First-principles data

1. Ti3Ni4Ge2SnSi [Imm2]: r2SCAN meta-GGA (remark: doubtful: the cell and its end members may not have kept one structure) energy of mixing from Ti3Ni4Ge2Si2 and Ti3Ni4Ge2Sn2 in the Immm structure 2.312 meV/atom